Calculated properties

isolated neutral S–Pb atom pair, lowest state identified, atoms colliding head-on, vs. initial relative kinetic energy by scalar-relativistic ωB97M-V (remark: not checked against measurements; lacks spin-orbit coupling, which matters here) => distance of closest approach (at 1 eV) 1.769 Å, distance of closest approach (at 3 eV) 1.712 Å, distance of closest approach (at 10 eV) 1.580 Å, distance of closest approach (at 30 eV) 1.379 Å, distance of closest approach (at 100 eV) 1.101 Å
alpha-quartz SiO2 (P3221), Cd on Si's site, net spin 4 μB at charge +2 and 3 μB at charge +1, in a metastable form at charge +1 by hybrid DFT (HSE06) (remark: the same atoms are lower as another defect; the spin is unsure; from an extrapolated curve; such values missed their lab check) => relaxation energy (charge +2, from the geometry of charge +1) 1.07 eV, Huang Rhys factor (charge +2, from the geometry of charge +1) 37
a 3-atom Ir cluster on Pt(111), unreacted with the surface by DFT-PBEsol (remark: the same calculation in r2SCAN+rVV10 missed its lab check) => energy of the heaped or upright form less the flat-lying form 1.12 eV
L12 NbRu₃, orientation-averaged, single crystal, diffuse surface scattering (p = 0) by r²SCAN + SOC + a Boltzmann size-effect model (remark: not checked against measurements; its bulk resistivity comes from a calculation that missed its lab check) => square-wire resistivity at 295 K (5 nm wide) 23.7 μΩ cm, square-wire resistivity at 295 K (10 nm wide) 18.4 μΩ cm, square-wire resistivity at 295 K (20 nm wide) 15.8 μΩ cm, square-wire resistivity at 295 K (50 nm wide) 14.2 μΩ cm
a-InZnO (In:Zn = 5:1), O atom (bonded to 3 In and 1 Zn; 2.66 Å from the defect) at an O vacancy holding two H (charge +2; as one H on metal and a hydroxyl; the missing O was bonded to 3 In; nearest metals In at 2.1 Å, In at 2.1 Å, In at 2.3 Å, In at 3.4 Å and In at 3.6 Å) by DFT (r2SCAN) (remark: not checked against measurements; a learned potential made the glass; includes a lasting rearrangement of the glass; without the cell's charged background, about 0.2 eV higher per unit of positive charge; with the core hole its sign may differ) => initial-state O 1s binding-energy shift (relative to its element's mean in the defect-free film) 0.70 eV, initial-state O 1s binding-energy shift (relative to the same atom without the defect) 0.39 eV
Cl at the coincidence interface of Ir(111) with bcc Ta(110), one solute atom per 0.77 nm², matched at 6:5 surface cells, rotated by 19.5°, Ta strained by 0.8% and -1.3% by DFT (r2SCAN) (remark: not checked against measurements; an idealized interface, with no sites tried inside the Ta; the conductor would break within itself first) => free-surface segregation energy from a substitutional site in bulk Ir (negative if bound) (solute on the Ir fracture surface) -6.27 eV
Br⁺ fragment ion production via e⁻ + CrBr₂ → CrBr + Br⁺ + 2e⁻ in the gas phase by r²SCAN-D4//ωB97X-D3(BJ) (remark: not checked against measurements) => thermochemical threshold energy at 0 K 15.06 eV
In–As bond cleavage in InCl₂(H₂O)-AsH₂ (a cluster model of InAs) by OH⁻ in aqueous solution, 3 additional explicit water molecules, 1 M etchant, hydrolysis by ωB97M-V/SMD//B3LYP-D4 (remark: this method missed its lab check; the change with temperature is unreliable; the metal has fewer neighbors than in many solids, so may react far more easily than its film; the metal may hold too few waters; ωB97M-V's barriers on metals are below measured ones) => Gibbs energy barrier at 80 °C (largest rise from the reactants or any minimum reached first) 115.8 kJ/mol, log10 of the Eyring rate per bond in s⁻¹ (80 °C, 1 mol/L of etchant) -4.3
an isolated pair of neutral Au and Bi atoms, lowest electronic state found, spin-unrestricted by scalar-relativistic r²SCAN => net number of unpaired spins (1.8 Å apart) 2, net number of unpaired spins (2 Å apart) 2, net number of unpaired spins (2.2 Å apart) 2, net number of unpaired spins (2.4 Å apart) 2
gas-phase dissociative ionization e⁻ + TeMe(vinyl) → TeMe⁺ + C2H3 + 2 e⁻ by B2GP-PLYP-D3(BJ)//ωB97X-D3(BJ) (remark: not checked against measurements) => thermochemical threshold energy at 0 K 10.93 eV
Al (Fm-3m), Ru migration by the vacancy mechanism, path: the lowest for long-range travel, on Al's site, paired with a vacancy of Al by DFT-PBEsol (remark: a rival form or path lies close; this method missed its lab check) => migration barrier at a hydrostatic volume change of -1.5% 1.938 eV, migration barrier at a hydrostatic volume change of +1.5% 1.770 eV, migration barrier at -1% strain under uniaxial stress along [100] in the most favourable orientation 1.869 eV, migration barrier at +1% strain under uniaxial stress along [100] in the most favourable orientation 1.840 eV
bixbyite diindium trioxide, Na substituting for In, charge -1, spin 1/2, on the In site with 6 O at a mean 2.18 Å, about C1 symmetry, nucleus: In with 6 O at 2.12 to 2.22 Å, 2.16 Å from the atom with the most spin by PBEsol on HSE06 geometries (remark: this charge is never the stable one; the isotropic part lacks core polarization) => isotropic ¹¹⁵In hyperfine coupling a -107 MHz, axial ¹¹⁵In hyperfine coupling b (A∥ = a + 2b) -1.71 MHz
bare C54-TiSi2(001), MoCl5 adsorbed on a full inhibitor layer of butanal (bound by butanal → C4H7O* + H*; 3.8 per nm²), 1.57 nm² cell by r²SCAN+rVV10 (remark: the inhibitors move aside, over an unknown barrier; the slab has a lower form) => shortest distance from the molecule's Cl to the surface's Ti 2.41 Å, shortest distance from the molecule's Mo to the surface's Si 2.68 Å, height of the precursor's Mo above the undisturbed layer's top heavy atom -2.8 Å, net Bader charge of the adsorbed molecule -1.36 e
MoO₂(NH₃)Cl₂*-to-MoO₂(HCl)(NH₂)Cl* conversion on Mo/N-terminated beta-Mo₂N(001) by r²SCAN+rVV10//rev-vdW-DF2 (remark: this method puts whole depositions too far uphill) => reaction energy (each species adsorbed separately) 1.36 eV
gallium monoarsenide (No. 216), uniaxial tension along [111] superimposed on a constant hydrostatic pressure of 4 GPa, other stress components relaxed, stress and strain relative to the hydrostatic state by DFT (r2SCAN) => shortest Ga-As distance (among the unstrained crystal's neighbours, at the highest stress) 2.44 Å, longest Ga-As distance (among the unstrained crystal's neighbours, at the highest stress) 2.80 Å
(110)-oriented MgF₂ surface, reaction Mg* + 2 F* + Si(CH3)3(OCH3)(g) → Mg vacancy + MgF(OCH3)(g) + SiF(CH3)3(g) at a top Mg atom (originally bonded to 5 F), surface area of 1.58 nm² per cell by RPBE//r²SCAN+rVV10 (remark: r2SCAN+rVV10 missed its lab check on which materials etch) => overall reaction energy per atom removed 4.46 eV